Q: What does PBEsol give for orthorhombic Ag<sub>2</sub>BiK<sub>4</sub>Sb (space group #38)?
A: The bulk modulus is 19 GPa.